DFT results

PET-OMAD-S (machine-learned potential) predicts that the monoclinic Sc2In3AlN6(010) surface (space group C2/m, No. 12) (4.8 Å slab) has a surface formation energy of 1.98 J/m^2.

DFT-LDA predicts that a Zn dopant on an Al site (ZnAl) (next to 8 Al, 1 Co and 4 Ti) in tetragonal Ti2CoAl3 (space group P4mm, No. 99) (16.7% Zn doping) has a density of electronic states g(E) within roughly 0.4 eV on either side of the Fermi level of 0.754 states/eV per atom, a net magnetic moment of the simulation cell (spin only) of 0.013 μB and a max. atomic spin moment ms of 0.008 μB.

RPBE gives tetragonal YScAl2N4 (space group I-4m2, No. 119) a reciprocal of the direction-averaged inverse hole effective mass of 0.442 m_e.

r2SCAN meta-GGA predicts that the cubic Ru2FeSn(110) surface (space group Fm-3m, No. 225) (8.7 Å slab) (remark: doubtful: it includes the strain energy of another functional's geometry) has a surface formation energy of 1.99 J/m^2.

LDA+U gives rhombohedral Cr2F3Cl3 (space group R3, No. 146) a max. atomic spin moment ms of 2.883 μB.

PBEsol+D3 predicts that monoclinic Al3GaPBi2Sb (space group Cm, No. 8) (remark: doubtful: it includes the strain energy of another functional's geometry) has a ΔE_mix vs. I-42m Ga4PBi2Sb and I-42m Al4PBi2Sb of 2.636 meV per atom.

PET-OMAD-S (machine-learned potential) predicts that a sheet of rhombohedral GeBi2Se4 (space group R3m, No. 160) (1 monolayer) (remark: doubtful: it includes the strain energy of another functional's geometry) has a ΔEf of -0.30 eV per atom.

DFT-LDA predicts that the (010) face of lautite (CuAsS) (3.8 Å slab) has a density of electronic states g(E) within roughly 0.2 eV on either side of the Fermi level of 0.176 states/eV per atom.